DFT results

Q: What does GGA-PBEsol give for the Ga<sub>2</sub>SnTe (1 1 0) surface (space group I-42d) (t<sub>film</sub> = 6.5 Å)?
A: The surface energy is 0.50 J/m².

Q: What does GGA-PBEsol give for the AgZnVO<sub>4</sub> (1 0 0) surface (space group I-4) (t<sub>film</sub> = 5.1 Å)?
A: The calculated smallest direct gap is 2.210 eV.

Q: What does HSE06 hybrid DFT give for the Ta<sub>2</sub>VC<sub>2</sub> (11-20) surface (space group R-3m) (t<sub>film</sub> = 4.6 Å)?
A: The calculated band gap is 0.00 eV.

Task: estimate the BEEF-vdW result for the K<sub>2</sub>TlVSe<sub>4</sub> (0 0 1) surface (space group I-42m) (t<sub>film</sub> = 15.3 Å).
Answer: CBM depth below vacuum 4.61 eV